With rev-vdW-DF2, we obtain for a Na substitutional on Ca (NaCa) (6-fold site) in Ca3Cu2 [P4/mbm, no. 127] (sublattice concentration 1/18) a density of states within about 0.4 eV of the Fermi level of 0.659 states/eV per atom. With mBEEF, we obtain for Au substituting for Pt in Pt2Si3 [P63/mmc] (1 in 16) a density of states within about 0.4 eV of the Fermi level of 0.278 states/eV per atom. Calculations on a neutral In monovacancy (VIn) in ScPd5In2 [I4/mmm, no. 139] (periodic cell with 32 atoms) with DFT-PBEsol yield a density of states within about 0.4 eV of the Fermi level of 0.392 states/eV per atom. With DFT (LDA), we obtain for a neutral Ti vacancy (site 3 of 4) in Ti9ZnIn2 [P4/mmm] (24-atom cell) a density of states within about 0.4 eV of the Fermi level of 1.296 states/eV per atom. With DFT-PBEsol, we obtain for Al substituting for Pb (site 2 of 3) in Pb3Sn2HgTe6 [Pm] (1 in 6) a density of states within about 0.4 eV of the Fermi level of 0.268 states/eV per atom. Calculations on ordered Zr1.5Ti1.5Sn [Pm, no. 6] with LAK yield a density of states within about 0.4 eV of the Fermi level of 0.883 states/eV per atom. Calculations on CaNi4Al8 [C2/m, no. 12] with DFT (LDA) yield a density of states within about 0.4 eV of the Fermi level of 0.346 states/eV per atom. Calculations on a neutral P monovacancy (VP) in Ba4SnP [P4/mmm, no. 123] (periodic cell with 24 atoms) with HISS yield a density of states within about 0.4 eV of the Fermi level of 0.514 states/eV per atom. Calculations on Ti4PdAu [P4/mmm, no. 123] with DFT-r2SCAN yield a density of states within about 0.4 eV of the Fermi level of 0.682 states/eV per atom, a shear modulus (Hill average) of 54.21 GPa, a Young's modulus (Hill average) of 144.9 GPa, an elastic constant C11 of 229.2 GPa, an elastic constant C12 of 90.05 GPa and an elastic constant C13 of 134.4 GPa. With DFT-PBEsol, we obtain for CsKRhF6 [P3m1, no. 156] a density of states within about 0.4 eV of the Fermi level of 0.572 states/eV per atom, a spin polarisation near the Fermi level of -60.54 %, a largest spin moment on one atom of 0.532 μB and an energy of mixing from Cs2RhF6 and K2RhF6 in the P-3m1 structure of 12.55 meV/atom. With HISS, we obtain for a Sn substitutional on Ta (SnTa) in TaNbMnB4 [Imm2, no. 44] (sublattice concentration 1/5) a density of states within about 0.4 eV of the Fermi level of 0.189 states/eV per atom, a spin polarisation near the Fermi level of 8.46 %, a net spin moment of the cell of 14.52 μB and a largest spin moment on one atom of 3.420 μB. Calculations on a neutral Al vacancy (next to 2 Cu and 6 Ru) in NbRu4CuAl4 [Amm2] (40-atom cell) with DFT-HSE06 yield a density of states within about 0.4 eV of the Fermi level of 0.217 states/eV per atom. With DFT-PBEsol, we obtain for a neutral Al monovacancy (VAl) in YbAl2Si2 [P-3m1, no. 164] (periodic cell with 30 atoms) (remark: doubtful: the average over energy may be far from the value at the Fermi level itself, and can even change the other way) a density of states within about 0.4 eV of the Fermi level of 2.437 states/eV per atom. With r2SCAN+rVV10, we obtain for neutral antisite Ti on the Te sublattice (TiTe) (next to 2 Ni and 2 Ti) in TiNi2Te3 [P21/m, no. 11] (periodic cell with 24 atoms) a density of states within about 0.4 eV of the Fermi level of 0.764 states/eV per atom. With HSE06+D3(BJ), we obtain for a neutral Te monovacancy (VTe) (6-fold site) in Te3As4 [R-3m, no. 166] (periodic cell with 49 atoms) a density of states within about 0.4 eV of the Fermi level of 0.323 states/eV per atom. Calculations on neutral antisite Ru on the Al sublattice (RuAl) in RuRhAlSi [F-43m, no. 216] (periodic cell with 32 atoms) with DFT-HSE06 yield a density of states within about 0.4 eV of the Fermi level of 0.291 states/eV per atom.